formula	case	method	remark	surface stress along the cell's 2.85 Å edge (positive if tensile) [N/m]	surface stress perpendicular to the cell's 2.85 Å edge (positive if tensile) [N/m]	magnitude of the shear surface stress along the cell's 2.85 Å edge [N/m]
a free-standing (100) film of 4 cation layers cut from rock salt (Fm-3m) AlN	bare	r2SCAN+rVV10	not checked against measurements	6.17	6.16	0.00